Simulation summary

Formula, Symmetry, System, Method, Electron affinity [eV]
monoclinic BiBr3 (bismuth(III) bromide), "C2/m, monoclinic", "two-dimensional (2D) nanosheet, 2 monolayers", PBE+D4, 4.2